First-principles data

tungsten (Im-3m), kink in the step along [1-11] on the (110) surface, unreconstructed, from the vicinal (13 11 -4) and (11 7 -2) surfaces with kinks 9.1 and 7.3 Å apart and terraces 9.3 and 8.7 Å wide, mean of its two sorts of kink by PBEsol (remark: the same calculation in r2SCAN+rVV10 missed its lab check) → kink formation energy 454 meV, mean distance between thermal kinks (estimated at 25 °C for independent kinks) 6.4e+06 nm, mean distance between thermal kinks (estimated at 200 °C for independent kinks) 9300 nm, mean distance between thermal kinks (estimated at 400 °C for independent kinks) 340 nm